Simulation summary

At the RPBE level, F at the asymmetric 104° grain boundary (2 -3 5)/(-1 0 -1) in MnP-type NiSi (lowest-energy configuration from the search, coverage 3.16 nm⁻²) (remark: not checked against measurements; the solute changed the boundary's structure; may depend on the cell's size) shows a mean E_seg per solute atom (vs. most stable site in bulk NiSi, negative = bound) of -3.08 eV.